Simulation summary

| compound | space group | case | method | substitution energy E_sub [eV] |
|---|---|---|---|---|
| In5 S8 | #119 | Ge incorporated on the In sublattice (4-fold site), 1 in 10 | DFT (PBEsol) | 0.41 |
| B1 F3 Na2 O4 S1 | #2 | Mg incorporated on the Na sublattice (next to 3 F and 3 O), 1 in 8 | hybrid DFT (HSE06) | 3.33 |